Task: estimate the r2SCAN result for a neutral Hf vacancy (14-fold site) in Hf6RuGa2 (space group P-62m) (27-atom cell).
Answer: maximum change in position of a host atom 0.267 Å

Q: What does r²SCAN+D3(BJ) give for Te_{i}^× in monoclinic Hf3S2Se3Te (space group Cm, No. 8) (simulation box of 27 atoms)?
A: The maximum change in position of a host atom is 1.452 Å.